DFT results

## NiCu4 (I4/mmm)
r2SCAN meta-GGA results
minimum Ni–Cu interatomic distance: 2.48 Å
dNN(Cu–Cu): 2.52 Å

## LiGaV4O8 (I-4)
r2SCAN+U results
mean atoms-in-molecules (AIM) basin volume for Li: 3.0 Å3
mean atoms-in-molecules (AIM) basin volume for Ga: 9.1 Å3
mean atoms-in-molecules (AIM) basin volume for V: 7.8 Å3
mean atoms-in-molecules (AIM) basin volume for O: 12.7 Å3

## GaSn5 (Cmmm)
r2SCAN meta-GGA results
avg. Bader charge (Ga): -0.04 e
avg. Bader charge (Sn): 0.01 e

## FeRh2Cu2 (R-3m)
r2SCAN meta-GGA results
Fe 3d electron count per atom (filled states): 6.5
Fe 3d-band center vs. EF (occupied states): -3.51 eV
Rh 4d electron count per atom (filled states): 8.4
Rh 4d-band center vs. EF (occupied states): -2.70 eV
Cu 3d electron count per atom (filled states): 9.7
Cu 3d-band center vs. EF (occupied states): -2.77 eV